According to rev-vdW-DF2, the reaction CH3C(O)2CHC(CH)O* + O* → CH3C(O)2CHC(C)O* + OH* on Ru(10-11) (remark: this method missed its lab check) has a transition-state energy relative to the separately adsorbed reactants of 1.66 eV.
According to optB88-vdW//rev-vdW-DF2, the reaction MoCp2* + H* → Mo(Cp)* + CpH* on Mo(111) (remark: the same calculation in rev-vdW-DF2 missed its lab check; the saddle is only one stage's, and another may be higher; DFT didn't follow the whole path) has a transition-state energy relative to the separately adsorbed reactants of 1.42 eV.